With MACE-MPA-0+D3(BJ) (machine-learned potential), we obtain for GeCO4 (space group C2) a minimum optical phonon frequency ω_min at the Γ point (imaginary modes negative) of -35.45 cm-1.
With GGA-PBE, we obtain for LuLaCO (space group R3m, No. 160) (uniaxially strained by +3% along [0001]) a minimum optical phonon frequency ω_min at the Γ point (imaginary modes negative) of 83.66 cm-1.
Calculations on AlGaInSb₃ (space group P3m1, No. 156) with GGA-PBEsol yield a minimum optical phonon frequency ω_min at the Γ point (imaginary modes negative) of 33.89 cm-1.
With PET-MAD-S 1.6 (machine-learned potential), we obtain for hexagonal K₃Sb a minimum optical phonon frequency ω_min at the Γ point (imaginary modes negative) of 39.72 cm-1.
With PET-OMat-S (machine-learned potential), we obtain for CoFe₃B₄ (space group Pm, No. 6) a minimum optical phonon frequency ω_min at the Γ point (imaginary modes negative) of 196.4 cm-1.
Calculations on Zn₂Au (space group I4/mmm, No. 139) (uniaxially strained by +2.25% along [110]) with PET-MAD-S 1.6 (machine-learned potential) yield a minimum optical phonon frequency ω_min at the Γ point (imaginary modes negative) of 92.61 cm-1.
Calculations on SrGaGeH (space group P3m1) (+2% biaxial strain in the (10-10) plane, other dimensions held) with GGA-PBE yield a minimum optical phonon frequency ω_min at the Γ point (imaginary modes negative) of 97.98 cm-1.
Calculations on Zn₅CaO₆ (space group P3m1, No. 156) with r²SCAN yield a minimum optical phonon frequency ω_min at the Γ point (imaginary modes negative) of 27.77 cm-1.
With GGA-PBE, we obtain for InGaSb2 (space group P3m1) a minimum optical phonon frequency ω_min at the Γ point (imaginary modes negative) of 28.33 cm-1.
With PET-OMAD-S (machine-learned potential), we obtain for wurtzite CuBr a minimum optical phonon frequency ω_min at the Γ point (imaginary modes negative) of 28.98 cm-1.
With optB86b-vdW, we obtain for 1T-HfSe2 (space group P-3m1) a minimum optical phonon frequency ω_min at the Γ point (imaginary modes negative) of 93.97 cm-1.
Calculations on ZnMg₂O₃ (space group I4/mmm, No. 139) (+1.5% equibiaxial strain in (001)) with GGA-PBEsol yield a minimum optical phonon frequency ω_min at the Γ point (imaginary modes negative) of 153.6 cm-1, a ⟨ε∞⟩ of 3.873, an isotropically averaged refractive index n(λ → ∞) of 1.968 and a ne − no of -0.043.
Calculations on Al₄TeSeS₂ (space group P3m1, No. 156) (+0.5% equibiaxial strain in (0001)) with SevenNet-l3i5+D3(BJ) (machine-learned potential) yield a minimum optical phonon frequency ω_min at the Γ point (imaginary modes negative) of 21.13 cm-1.
With r2SCAN+D3(BJ), we obtain for Al₂PAs (space group R3m, No. 160) a minimum optical phonon frequency ω_min at the Γ point (imaginary modes negative) of 94.78 cm-1.
With SevenNet-l3i5 (machine-learned potential), we obtain for AlGaIn₂S₆ (space group R3, No. 146) a minimum optical phonon frequency ω_min at the Γ point (imaginary modes negative) of 63.93 cm-1.
Calculations on In₂AlGa₃N₆ (space group P31m, No. 157) with PET-OMat-S+D3(BJ) (machine-learned potential) yield a minimum optical phonon frequency ω_min at the Γ point (imaginary modes negative) of 117.7 cm-1.
With GGA-PBEsol, we obtain for Cs2K3CuO2Te (space group P-4m2) a minimum optical phonon frequency ω_min at the Γ point (imaginary modes negative) of 23.07 cm-1.
Calculations on In₂AsP (space group P4̄m2, No. 115) (uniaxially strained by +2% along [001], zero transverse strain) with PET-OMAD-S (machine-learned potential) yield a minimum optical phonon frequency ω_min at the Γ point (imaginary modes negative) of 60.30 cm-1.
With rSCAN, we obtain for a sheet of GeSe a minimum optical phonon frequency ω_min at the Γ point (imaginary modes negative) of 189.9 cm-1.
With GGA-PBEsol, we obtain for TiCdCu₂S₄ (space group I4̄2m, No. 121) ((110)-plane biaxial strain: -2.25%, cell clamped out of plane) a minimum optical phonon frequency ω_min at the Γ point (imaginary modes negative) of 46.00 cm-1.
With GGA-PBEsol, we obtain for YSm (space group P6₃/mmc, No. 194) (remark: not the ground state) a minimum optical phonon frequency ω_min at the Γ point (imaginary modes negative) of 38.09 cm-1.
Calculations on HfZrO4 (space group I41/a) (+1.5% biaxial strain in the (001) plane) with GGA-PBEsol yield a minimum optical phonon frequency ω_min at the Γ point (imaginary modes negative) of 61.09 cm-1, a ⟨ε∞⟩ of 5.386, an isotropically averaged refractive index n(λ → ∞) of 2.321 and a ne − no of -0.152.
With PET-OMat-S (machine-learned potential), we obtain for NbZrCN (space group P4/mmm, No. 123) (+2.4% equibiaxial strain in (001)) a minimum optical phonon frequency ω_min at the Γ point (imaginary modes negative) of 188.5 cm-1.
Calculations on Ge₃SSeTe (space group P3m1, No. 156) with LDA yield a minimum optical phonon frequency ω_min at the Γ point (imaginary modes negative) of 63.37 cm-1.
With PET-MAD-S 1.6 (machine-learned potential), we obtain for B4 ZnO (uniaxially strained by +2% along [112̄0], zero transverse strain) a minimum optical phonon frequency ω_min at the Γ point (imaginary modes negative) of 93.92 cm-1.
With GGA-PBEsol, we obtain for fluorite-type CoSi₂ (space group Fm3̄m, No. 225) (uniaxially strained by -1.2% along [111]) a minimum optical phonon frequency ω_min at the Γ point (imaginary modes negative) of 342.9 cm-1.
With MACE-MPA-0 (machine-learned potential), we obtain for TiCa₃CAs₂ (space group P6̄m2, No. 187) a minimum optical phonon frequency ω_min at the Γ point (imaginary modes negative) of -36.02 cm-1.
Calculations on B1 BaS (+0.5% equibiaxial strain in (001)) with GGA-PBEsol yield a minimum optical phonon frequency ω_min at the Γ point (imaginary modes negative) of 141.0 cm-1 and a ⟨ε∞⟩ of 5.040. In the lab, unstrained BaS (rock-salt, Fm-3m) shows an electronic permittivity of 4.5.
Calculations on GaInN₂ (space group P4̄m2, No. 115) (uniaxially strained by +3% along [001]) with SevenNet-l3i5 (machine-learned potential) yield a minimum optical phonon frequency ω_min at the Γ point (imaginary modes negative) of 142.7 cm-1.
With r²SCAN, we obtain for Bi₃Y₄Sb (space group Pm3̄m, No. 221) a minimum optical phonon frequency ω_min at the Γ point (imaginary modes negative) of 52.41 cm-1.
Calculations on Mg2Zn3O5 (space group Imm2) with GGA-PBEsol yield a minimum optical phonon frequency ω_min at the Γ point (imaginary modes negative) of 77.85 cm-1.
With GGA-PBEsol, we obtain for Ni3In (space group Pm-3m) a minimum optical phonon frequency ω_min at the Γ point (imaginary modes negative) of 133.7 cm-1.